| Compound | Symmetry | System | Method | Remark | Result |
|---|---|---|---|---|---|
| isolated system of one neutral helium atom and one neutral bismuth atom | - | spin treatment: unrestricted, state: lowest found | scalar-relativistic LDA | unlike r2SCAN's | number of excess majority-spin electrons at a distance of 2 Å 1 |
| layered hexagonal (held flat) Zn0.67Mg0.33O with Y on 4.17% of the cation sites and compensating vacancies on 2.08% of the cation sites | - | stress-free, one quasi-random Zn29Mg16Y2O48 cell | DFT-PBEsol | not checked against measurements | relative energy (wurtzite phase = 0) 30.5 meV per formula unit |
| hydroxylated monoclinic ZrO2(-111), with 4.5 bridging OH per nm², carrying the product of O-H* + Ru(EtCp)2 → O-Ru(EtCp)* + EtCpH | - | reaction Ru(EtCp)* + H2 → RuH* + EtCpH, at a gas pressure of 10 Pa, in a 1.33 nm² simulation cell | transition-state theory on ωB97M-V//r²SCAN+rVV10 | not checked against measurements; the precursor's own reaction is doubtful | activation energy from the local Arrhenius slope for gaseous product desorption at 250 °C 2.61 eV; lg(k$_{des}$/s⁻¹) for gaseous product desorption, T = 250 °C -6.0 |
| gas-phase dissociative ionization e⁻ + TiCpBr3 → TiBr3⁺ + Cp + 2 e⁻ | - | - | ωB97M-V//ωB97X-D3(BJ) | not checked against measurements | thermochemical onset at 0 K 11.94 eV |
| reaction in which water, assisted by HF, cleaves the B–F bond of [B(OH)$_{2}$F-F]⁻ in aqueous solution | - | 3 extra explicit H2O, [etchant] = 1 M, dissociative mechanism | LC-ωPBE-D3(BJ)/SMD//B3LYP-D4 | this method missed its lab check | ΔG‡ at 25 °C (maximum rise in G from the reactants or any prior minimum) 70.0 kJ mol⁻¹; decadic logarithm of the Eyring–Polanyi rate per bond in s⁻¹ at 25 °C with etchant at 1 mol dm⁻³ 0.5 |
| interstitial O in a non-crystalline In-Ga-Zn mixed oxide (In:Ga:Zn = 3:1:2 by moles of metal) | - | at a site where it rests at charge 0 as a peroxide ion, with O bonded to Ga at 1.95 Å, Zn at 2.38 Å, and O bonded to Zn at 1.98 Å, In at 2.40 Å, In at 2.50 Å | DFT-HSE06 | a learned potential made the glass; not checked against measurements, and a related check on crystals missed; one site in one model; includes a lasting rearrangement of the glass | E(2-/0) - E$_{VBM}$ 1.67 eV |
| reactant complex of the gas-phase oxidative addition Ru(dmbd)(CO)2 + NH3 → RuH(dmbd)(NH2)(CO)2 | - | singlet; dmbd: 2,3-dimethylbutadiene | PW6B95-D3(BJ)//ωB97X-D3(BJ) | not checked against measurements | H − H(separated reactants) at 298 K -92.2 kJ mol⁻¹ |
| alpha-Al2O3 | R-3c | Hf on Al's site next to interstitial H, charge 0, C3 symmetry, atom: the defect's H, with 1 Hf, 1 Al and 3 O as neighbours | DFT-r2SCAN | - | maximum eigenvalue of the atom's 3×3 on-site Hessian block (all other atoms frozen) 20.2 eV/Å²; middle eigenvalue of the on-site force-constant matrix with all other atoms held fixed 5.40 eV/Å²; smallest eigenvalue of the on-site force-constant matrix with all other atoms held fixed 5.38 eV/Å²; harmonic ZPE(H) − ZPE(D) 85 meV |
| monoclinic hafnium(IV) oxide | - | La$_{\mathrm{Hf}}$-Vac$_{\mathrm{O}}$ pair, charge +2, spin 1/2, on the O site with 3 Hf at a mean 2.08 Å, about C1 symmetry, nucleus: Hf with 7 O at 2.03 to 2.59 Å, 2.59 Å from the atom with the most spin | DD-PBE0 on HSE06 geometries | the isotropic part lacks core polarization | ¹⁷⁷Hf Fermi contact hyperfine interaction -4.17 MHz; axial part (A∥ − A$_{iso}$)/2 of the ¹⁷⁷Hf hyperfine tensor 0.18 MHz |
| a-In–Ga–Zn–O with cation ratio In:Ga:Zn = 1:3:6 | - | Zn atom (bonded to 4 O; 3.84 Å from the defect) (the higher in coupling of 2 such) at an O vacancy holding one H (charge -1; as H on metal; the missing O was bonded to 2 Ga and 1 Zn; nearest metals Ga at 1.8 Å, Zn at 2.0 Å, Ga at 2.4 Å, Zn at 2.5 Å and Zn at 3.1 Å) | DFT-r2SCAN | such values missed their lab check; a learned potential made the glass; it may ionize in a larger cell; metals trap two of the electrons, and in HSE06 such forms are almost never as stable as charge +1; the sign means little, as η is near 1 | QCC C_Q for Zn-67 18.3 MHz; asymmetry parameter η of the electric field gradient tensor 0.98 |
| wz-Al$_{0.67}$Sc$_{0.33}$N with a cation-site Lu concentration of 8.33% | - | zero pressure, one Al$_{28}$Sc$_{16}$Lu$_{4}$N$_{48}$ SQS | r²SCAN+rVV10 | - | clamped static relative permittivity perpendicular to the c axis 9.80; static relative permittivity ε$_{r}$ along c at constant strain 13.67 |
| a-InGaZnO$_{4}$ | - | O atom (neighbours Ga at 1.85 Å (which has 4 O), Zn at 2.01 Å (4 O), Ga at 2.09 Å (5 O), Zn at 2.21 Å (5 O); 3.75 Å from the defect) at an O vacancy (charge 0; the missing O was bonded to 2 In and 1 Zn; nearest metals In at 1.8 Å, In at 1.8 Å, Zn at 2.9 Å, Zn at 3.4 Å and Ga at 3.6 Å), spectrum broadened by 1 eV, photon energies calibrated using the experimental ZnO peak | LAK with a full core hole on r²SCAN geometries | not checked against measurements; a learned potential made the glass | oxygen K-edge photoabsorption cross section at peak 1 of 3 1.06 Mb; σ$_{abs}$ at O K-edge peak 2 of 3 0.90 Mb; O K-edge absorption cross section at the 3rd of 3 peaks 0.45 Mb |
| amorphous indium gallium oxide with an atomic In:Ga ratio of 1:1 | - | O atom (bonded to 1 In and 2 Ga; 3.70 Å from the defect) at interstitial H (charge +1; as a hydroxyl; nearest metals In at 2.7 Å, In at 2.7 Å, In at 2.9 Å, Ga at 2.9 Å and In at 3.0 Å) | HSE06 on r²SCAN geometries | such values missed their lab check; a learned potential made the glass | oxygen-17 quadrupolar coupling C_Q 6.56 MHz |
| a-In–Ga–Zn–O with cation ratio In:Ga:Zn = 2:1:1 | - | Ga atom (with a share of the trapped electrons; neighbours O at 1.84, 1.87 and 1.93 Å; nearest metal In at 2.81 Å; 1.62 Å from the defect) at an O vacancy (charge 0; the missing O was bonded to 2 In and 1 Ga; nearest metals Ga at 1.6 Å, In at 1.9 Å, In at 2.6 Å, Zn at 2.7 Å and Zn at 2.9 Å) | DFT-r2SCAN | not checked against measurements; a learned potential made the glass; with the core hole its sign may differ | Ga 1s binding energy shift in the initial-state approximation, relative to the Ga mean in the pristine film 0.10 eV; initial-state chemical shift of the Ga 1s XPS binding energy from the same atom's defect-free value 0.12 eV |
| gas-phase reaction Te(SiMe3)2 + HF → Te(SiMe3)F + SiHMe3 | - | - | ωB97M-V//PBE0-D3(BJ) | not checked against measurements | ΔH$_{rxn}$ at 298 K 117.9 kJ mol⁻¹; Δ$_{r}$G (298 K, 1 bar) 106 kJ mol⁻¹; Δ$_{r}$G (500 K, 1 bar) 97 kJ mol⁻¹; Δ$_{r}$G (700 K, 1 bar) 89 kJ mol⁻¹ |
| gas-phase dissociative ionization e⁻ + Ge(OH)(OtBu) → Ge(OH)⁺ + OtBu + 2 e⁻ | - | - | PBE0-D3(BJ)//ωB97X-D3(BJ) | not checked against measurements | thermochemical onset at 0 K 10.79 eV |
| reaction Ru(acac)2(CO)2* → Ru(CH3C(O)CHC(CH2)O)(acac)(CO)2* + H* on Ru(0001) | - | acac: acetylacetonate | rev-vdW-DF2 | this method puts whole depositions too far uphill | reaction energy at infinite separation of the adsorbed species -1.63 eV |
| a-In–Ga–Zn–O with cation ratio In:Ga:Zn = 4:2:3 | - | Zn atom (bonded to 4 O at 1.95 to 2.02 Å), defect-free, melt-quenched sample 5 | LAK on r²SCAN geometries | such values missed their lab check; a learned potential made the glass | QCC C_Q for Zn-67 19.4 MHz |
| a-In–Ga–Zn–O with cation ratio In:Ga:Zn = 3:2:1 | - | Ga atom (bonded to 4 O; to 5 O without the defect; 2.32 Å from the defect) at an O vacancy (charge +2; the missing O was bonded to 2 In and 1 Ga; nearest metals In at 2.2 Å, Ga at 2.3 Å, In at 2.6 Å, In at 3.0 Å and Ga at 3.4 Å) | DFT-r2SCAN | not checked against measurements; a learned potential made the glass; without the cell's charged background, about 0.2 eV higher per unit of positive charge; with the core hole its sign may differ | Ga 1s binding energy shift in the initial-state approximation, relative to the Ga mean in the pristine film 0.26 eV; initial-state chemical shift of the Ga 1s XPS binding energy from the same atom's defect-free value 0.41 eV |
| titanium disilicide (TiSi$_{2}$) | Fddd, orthorhombic | Ru$_{\mathrm{Ti}}$ defect, lattice parameters ordered a < b < c | RPBE + defect scattering theory | not checked against measurements | isotropic average of the dilute-limit defect resistivity per at.% 23.5 μΩ cm per at.% |
| PH$_{3}$/α-quartz SiO$_{2}$(0001), geminal silanol density 9.7 nm⁻² | - | 0.70 intact molecules per nm² | r²SCAN+rVV10 | - | shortest nonbonded P···Si distance between adsorbate P and surface Si 3.82 Å; largest adsorption-induced change in P-H bond length -0.002 Å |
| N vacancy in TiN(001)/a-HfO$_{2}$/TiN(001) with Δn_O = +5.2 nm⁻² | - | interface 1, electrode-side interfacial plane, coordination 1 Hf + 5 Ti, 8.6×10^13 cm^-2 | DFT-r2SCAN | one site in one model; the defect moves or rebonds away from this site | shortest distance between Ti atoms across the vacancy 3.04 Å |
| yttrium monosilicide (YSi) | Cmcm, orthorhombic | single Y self-diffusion hop by the vacancy mechanism, 3.84 Å hop along (0, 0, -1) in fractional coordinates | DFT-r2SCAN | not checked against measurements | forward hop barrier 3.15 eV |
| CH3NC(CH3)O adsorbed on Rh(111) | - | - | optB88-vdW//rev-vdW-DF2 | the same calculation in rev-vdW-DF2 missed its lab check | formation energy referenced to gas-phase CH$_{4}$, NH$_{3}$, H$_{2}$O and H$_{2}$ 2.00 eV |